With PBEsol+DMFT, we obtain for FeCo$_5$Cd$_2$ [#139] a maximum dynamically screened moment of a d shell in the paramagnetic state of 2.226 μB and a max. instantaneous d moment of 2.554 μB.
With PBEsol+DMFT, we obtain for RuAsSe [#4] a maximum dynamically screened moment of a d shell in the paramagnetic state of 0.051 μB and a max. instantaneous d moment of 1.421 μB.
With PBEsol+DMFT, we obtain for Sc$_4$CoPd$_2$Zn [#166] a maximum dynamically screened moment of a d shell in the paramagnetic state of 0.196 μB, a max. instantaneous d moment of 1.441 μB and a quasiparticle mass enhancement factor m*/m$_b$ of 1.090.
With PBEsol+DMFT, we obtain for MoCo$_4$Pt [#216] (+3% biaxial strain in the (001) plane, other dimensions held) a maximum dynamically screened moment of a d shell in the paramagnetic state of 0.580 μB, a max. instantaneous d moment of 1.821 μB and a quasiparticle mass enhancement factor m*/m$_b$ of 1.820.
With PBEsol+DMFT, we obtain for LaPdGa [#187] a maximum dynamically screened moment of a d shell in the paramagnetic state of 0.017 μB, a max. instantaneous d moment of 0.739 μB and a quasiparticle mass enhancement factor m*/m$_b$ of 1.006.
Calculations on cubic RuScBa₂O₆ [No. 225] with PBEsol+DMFT (remark: not the ground state) yield a maximum dynamically screened moment of a d shell in the paramagnetic state of 2.316 μB and a max. instantaneous d moment of 2.638 μB.
With PBEsol+DMFT, we obtain for FeCo4Ni4 [I4/mmm] a maximum dynamically screened moment of a d shell in the paramagnetic state of 2.075 μB and a max. instantaneous d moment of 2.503 μB.
Calculations on Ba$_2$FeTaO$_6$ [#123] (-0.8% biaxial strain in the (001) plane) with PBEsol+DMFT (remark: not the ground state) yield a maximum dynamically screened moment of a d shell in the paramagnetic state of 4.630 μB and a max. instantaneous d moment of 4.667 μB.